Computed values

Formula & System & Method & Remark & Change in the mean binding-energy difference O 1s less In 3d (relative to crystalline In2O3, highest of 8 quenched samples) [eV] & Sample-to-sample variation (1σ) of the shift in the average O 1s minus In 3d binding-energy separation for 8 quenched samples [eV] & Change in the mean binding-energy difference O 1s less Zn 2p (relative to crystalline ZnO, mean over 8 quenched samples) [eV] & Change in the mean binding-energy difference O 1s less Zn 2p (relative to crystalline ZnO, lowest of 8 quenched samples) [eV] & Change in the mean binding-energy difference O 1s less Zn 2p (relative to crystalline ZnO, highest of 8 quenched samples) [eV] & Sample-to-sample variation (1σ) of the shift in the average O 1s minus Zn 2p binding-energy separation for 8 quenched samples [eV] \\
\hline
amorphous InGaZnO$_4$ (a-InGaZnO$_4$) & pristine structure & HSE06 ΔSCF on r2SCAN geometries & such values missed their lab check; a learned potential made the glass & 0.20 & 0.07 & -0.31 & -0.49 & -0.19 & 0.1 \\